Simulation summary

When montroydite (HgO) in Pnma (-2.4% biaxial strain in the (010) plane, other dimensions held) is calculated with HSE06+D3, the conduction-band effective mass is 0.99 m_e.